Computed values

NpIr₂Si₂ [P4/nmm] was studied in r2SCAN, where its magnitude of m_s(Np) with SOC equals 3.38 μB. monoclinic HoP₅O₁₄ [C2/c] was studied in r2SCAN, where its ΔH_f equals -2.55 eV/atom. Na2CdGe2S6 [Cc] was studied in r2SCAN, where its V_zz(Cd) equals -2.30 ×10²¹ V/m² and its η of the EFG at Cd equals 0.30. Within r2SCAN, LaY₂RhPd₂Sn₃ [Amm2] is found to have a closest Rh–Sn contact distance of 2.73 Å, a closest Pd–Sn contact distance of 2.80 Å, a closest Y–Pd contact distance of 3.03 Å and a closest La–Pd contact distance of 3.08 Å.